Simulation summary

crystal & symmetry & case & functional & remark & result & observed \\
\hline
NaLiB₂C₂ & P3̄m1, #164 & carriers: holes, per-atom: 0.1 & DFT (r2SCAN) & - & superconducting temperature with 0.1 holes per atom in r2SCAN 49.5 K; superconducting temperature by anisotropic theory with 0.1 holes per atom in r2SCAN 97.5 K; electron-phonon coupling λ with 0.1 holes per atom in r2SCAN 1.01; logarithmic mean energy of the phonons that couple with 0.1 holes per atom in r2SCAN 58.6 meV & - \\
TiNb₂ & P2₁/m, #11 & spin-orbit: if heavy & DFT (r2SCAN) & - & logarithmic mean energy of the phonons that couple in r2SCAN, with any correction for spin-orbit coupling 13.9 meV; London penetration depth without defects in r2SCAN, with any correction for spin-orbit coupling 61 nm; coherence length without defects in r2SCAN, with any correction for spin-orbit coupling 14 nm; spread of the superconducting gap over the Fermi surface in r2SCAN, with any correction for spin-orbit coupling 21 %; product of λ and the phonons' mean square energy in r2SCAN, with any correction for spin-orbit coupling 332 meV² & - \\
LiZrNiIn & F-43m & - & DFT (r2SCAN) & - & shear modulus 75 GPa; Young's modulus 184 GPa & - \\
Bi₂ZrTiO₇ & P4₁, #76 & - & r²SCANh & without LO-TO splitting & highest zone-center phonon 836 cm⁻¹ & - \\
AlBPN & R3m, #160 & - & hybrid DFT (HSE06) & - & computed band gap 1.56 eV & - \\
Fe₂CoNi & Fm3̄m, #225 & (211)-oriented surface & DFT (r2SCAN) & - & surface energy 2.41 J/m² & - \\
CaI2 & P-3m1 & - & r²SCAN+rVV10 & - & formation energy -1.85 eV per atom & formation enthalpy -128.3 kcal/mol, or -1.855 eV/atom (298 K) \\
Y₂BiTe & P6₃/mmc, #194 & - & r²SCAN+rVV10 & - & formation energy -1.36 eV per atom & - \\
MgCo₂O₄ & P4₁22, #91 & - & r²SCAN, quasi-harmonic to first order & - & mean linear thermal expansion at 300 K by r2SCAN 6.0 10⁻⁶/K; mean linear thermal expansion from 300 to 1000 K by r2SCAN 7.9 10⁻⁶/K; mean Grüneisen parameter at 300 K by r2SCAN 1.13; thermal pressure coefficient at 300 K by r2SCAN 3.49 MPa/K & - \\
Gd₂SiB & Amm2, #38 & - & DFT (r2SCAN) & - & shear modulus 72 GPa; Young's modulus 171 GPa & - \\
BeB2C2 & Pmmn & temperature: 300 & DFT (r2SCAN) & - & lattice thermal conductivity in its best direction at 300 K by the Boltzmann equation in r2SCAN 162.35 W/(m K); mean lattice thermal conductivity with one isotope of each element at 300 K by the Boltzmann equation in r2SCAN 129.99 W/(m K); share of the heat-carrying phonons' scattering that is by four-phonon collisions at 300 K by the Boltzmann equation in r2SCAN 3.5 %; free path beyond which half of the heat is carried at 300 K by the Boltzmann equation in r2SCAN 180.8 nm; lattice thermal conductivity along a at 300 K by the Boltzmann equation in r2SCAN 41.57 W/(m K); lattice thermal conductivity along b at 300 K by the Boltzmann equation in r2SCAN 162.35 W/(m K) & - \\
Hf₂IrAl₃ & P2₁/m, #11 & (001)-oriented surface & DFT (r2SCAN) & - & surface energy 1.75 J/m² & - \\